Crystal & System & Functional & Remark & Result \\
\hline
t-ZrO₂:Nd (P42/nmc) with 6.25% Nd on the cation sublattice and 1.56% charge-compensating V_O on the O sublattice & clamped to the polar phase's (111) plane at 0% biaxial strain, in its own lowest orientation, one quasi-random Zr30Nd2O63 cell & r²SCAN+rVV10 & the tetragonal cell is distorted, and is tetragonal only on average & Born effective charge Z* of Nd (average) 4.13 e; Born effective charge Z* of Zr (average) 5.41 e; Born effective charge Z* of O (average) -2.71 e \\
neodymium-doped HfO₂, monoclinic P21/c polymorph, 6.25% cation-site substitution, 1.56% of O sites vacant as compensation & clamped to the polar phase's (001) plane at -2% biaxial strain, in its own lowest orientation, one quasi-random Hf30Nd2O63 cell & r²SCAN+rVV10 & - & Born effective charge Z* of Nd (average) 4.17 e; Born effective charge Z* of Hf (average) 5.12 e; Born effective charge Z* of O (average) -2.57 e \\